Simulation summary

hexagonal Al9Ni2Sr (P6/mmm), neutral vacant Ni site, supercell size: 24 atoms by r2SCAN => mean outward shift of the defect site's first shell of neighbours -0.040 Å, largest shift of a host atom 0.165 Å
I6Mg2Mn, nanosheet by HISS => electron affinity 2.63 eV
monoclinic Pb4S3Se2Sn (Cm) by r2SCAN (remark: doubtful) => hole mass (harmonic mean over directions) 0.188 m_e
Ga3Al2PSb4 (R3m), (11-20) surface, 8.5 Å film by r2SCAN => electron affinity 3.99 eV
PbSb2O6 (P-31m) by SCAN => energy of formation -1.58 eV/atom
tetragonal Al8Ru (I4/mmm) by PBEsol => energy of formation -0.16 eV/atom
Er2Ru3AuSn2 (P-4m2) by PBEsol => net moment 0.70 μB/atom
tetragonal CuNiRu2(110) (P4/mmm), film thickness 5.4 Å by PBEsol => surface energy 2.77 J/m2
tetragonal In3Ni(100) (P42/mnm), film thickness 10.1 Å by PBEsol => surface energy 0.85 J/m2
orthorhombic N2PbS2 (P212121), neutral vacant N site (1-fold site), pure-element reservoirs, 40-atom supercell by r2SCAN+rVV10 => defect formation energy 0.19 eV
tetragonal MgMnPt2 (P4/mmm), Mo on the Mn site, 1 out of 8 by OFR2 (remark: not the ground state) => density of states within about 0.4 eV of the Fermi level 0.409 states/eV per atom, spin polarisation near the Fermi level 9.53 %, net spin moment of the cell 32.5 μB, largest spin moment on one atom 3.991 μB
orthorhombic Cd5HgMg2S8 (Fmm2) by LAK (remark: doubtful: it includes the strain energy of another functional's geometry) => energy of mixing from MgCd3S4 and MgHg3S4 in the P-4m2 structure 0.537 meV/atom
orthorhombic ClCr2ISe2 (Pmm2), nanosheet, number of layers: 1 by HSEsol (remark: doubtful) => electron affinity 5.77 eV
tetragonal NiPdZn5 (P4/mmm) by r2SCAN => density of states within about 0.4 eV of the Fermi level 0.331 states/eV per atom
Ti5Ru3, (110) film, about 9 Å thick, with Ni for the outermost Ru by r2SCAN => density of states within about 0.2 eV of the Fermi level 0.835 states/eV per atom
Ba3Ga3Si2NbO14 (P321), Sb substituting for Si, 1 in 4 by mBEEF (remark: doubtful: it includes the strain energy of another functional's geometry) => substitution energy 7.12 eV
trigonal Au2CaSrZn2(11-20) (P-3m1), film thickness 4.5 Å by BEEF-vdW (remark: doubtful: it includes the strain energy of another functional's geometry) => surface energy 0.74 J/m2
double perovskite AlCa2O6Ta(010), film thickness 8.1 Å by PBEsol => electron affinity 2.65 eV
monoclinic KLaO6Zr2 (C2/m) by DD-RSH-CAM => calculated band gap 6.86 eV
tetragonal HfN2Zn(110) (I-42d), film thickness 9.9 Å by HSE06 => ionization energy 4.49 eV
Y2Sc2GaN5 (R3m), Mn substituting for Sc (site 2 of 2), 1 in 6 by HSE06 (remark: doubtful) => calculated widest gap near the Fermi level 1.269 eV
rhombohedral CdSe2Te2Zn3 (R3m), neutral vacant Se site (next to 4 Zn), pure-element reservoirs, 32-atom supercell by HSE06 => defect formation energy 3.56 eV
orthorhombic Ge2HfSi4Ti3V2 (Pmm2) by PBEsol => density of states within about 0.4 eV of the Fermi level 0.683 states/eV per atom, highest zone-centre vibration of the computed cell 387.6 cm⁻¹
hexagonal C2SiV3 (P63/mmc), neutral vacant vanadium site (6-fold site), supercell size: 48 atoms by r2SCAN => density of states within about 0.4 eV of the Fermi level 0.614 states/eV per atom
trigonal CdI6Pb2 (P-31m) by PET-OMAD-S+D3(BJ) (machine-learned potential) => elastic constant C44 8.55 GPa, Poisson's ratio (Hill average) 0.320
trigonal actinium(III) oxide (Ac2O3) (P-3m1), S on the O site (6-fold site), 1 out of 27 by MS1 (remark: doubtful: it includes the strain energy of another functional's geometry) => substitution energy 2.11 eV
MgMnSn4 (Fmmm), neutral Mn interstitial, 24-atom cell by LDA => density of states within about 0.4 eV of the Fermi level 0.618 states/eV per atom, spin polarisation near the Fermi level -0.17 %, net spin moment of the cell 2.651 μB, largest spin moment on one atom 2.621 μB
D019 GeMn3 by PBEsol => net moment 1.10 μB/atom; vs expt.: GeMn3 (D0_22, I4/mmm): saturation moment per atom = 0.23 μB (298 K, composition Mn3.4Ge)
orthorhombic Ba3O (Cmme) by SevenNet-0 (machine-learned potential) (remark: doubtful: it relaxed to a cell whose proportions differ from the given one's by over 8%) => energy of formation -1.30 eV/atom
monoclinic GaIn7SSe7 (Pm), neutral O interstitial, pure-element reservoirs, 32-atom supercell by MACE-MPA-0+D3(BJ) (machine-learned potential) => defect formation energy -2.35 eV
monoclinic Ge4SeTe3 (Cm), P on the Se site, 1 out of 4 by r2SCAN => substitution energy 0.96 eV
tetragonal MnPPt5 (P4/mmm), neutral P self-interstitial, supercell size: 28 atoms by HISS => net spin moment of the cell 18.94 μB, largest spin moment on one atom 4.479 μB